Calculated properties

Q: What does r2SCAN give for an In atom (bonded to 5 O; to 6 O without the defect; 2.45 Å from the defect) at an O vacancy holding one H (charge +1; as H on metal; the missing O was bonded to 3 In and 1 Zn; nearest metals In at 1.8 Å, In at 2.5 Å, In at 2.8 Å, In at 2.9 Å and Zn at 3.0 Å) in amorphous InGaZnO4 with a low mass density of 5.53 g cm⁻³ (remark: such values missed their lab check, which had only other elements; a learned potential made the glass; the sign means little, as η is near 1)?
A: The quadrupole coupling C_Q of ¹¹⁵In is 268 MHz and the field-gradient asymmetry η is 0.98.